Simulation summary

According to r2SCAN, GaSnO3 (P-31m) (remark: doubtful) has a lattice thermal conductivity along the c axis at 300 K of 17.13 W/(m K).

According to PBEsol, rhombohedral magnesium yttrium bismuth oxide Mg₂YBiO₆ (R3) has a shear modulus (Hill average) of 69.03 GPa, a Young's modulus (Hill average) of 175.2 GPa, an elastic constant C11 of 236.7 GPa, an elastic constant C12 of 103.5 GPa and an elastic constant C13 of 73.24 GPa.

At the r2SCAN level, CdZn5S4Te2 (P3m1) shows a lattice constant a of 4.040 Å, a lattice constant c of 19.90 Å, a density of 4.858 g/cm³ and a mean distance to the nearest neighbour of 2.422 Å.

According to PBEsol, Zr2Pt2AlSb (I-42d) (remark: doubtful) has a mean electron mass of 0.88 m_e.